RPBE//r2SCAN+rVV10 predicts that a neutral In atom on Ga's site in clean GaAs(001)-c(4×4)β, strained by +3.0% in its plane (in-plane supercell area 1.35 nm²) (remark: r2SCAN+rVV10 missed its lab check) has a segregation energy from the ninth atomic layer to the third atomic layer (negative if favourable) of -0.23 eV, a segregation energy from the ninth atomic layer to the fifth atomic layer (negative if favourable) of -0.04 eV and a segregation energy from the ninth atomic layer to the seventh atomic layer (negative if favourable) of -0.04 eV. rev-vdW-DF2//r2SCAN+rVV10 gives a neutral Zn atom on Ga's site in clean GaAs(001)-c(4×4)β, strained by −3.0% in its plane (in-plane supercell area 1.20 nm²) (remark: r2SCAN+rVV10 missed its lab check) a segregation energy from the ninth atomic layer to the third atomic layer (negative if favourable) of 0.08 eV, a segregation energy from the ninth atomic layer to the fifth atomic layer (negative if favourable) of 0.00 eV and a segregation energy from the ninth atomic layer to the seventh atomic layer (negative if favourable) of -0.02 eV.